Task: estimate the AM05 result for GeN₂Sr in I-42d, #122 (remark: doubtful: it includes the strain energy of another functional's geometry).
Answer: formation energy -0.59 eV/atom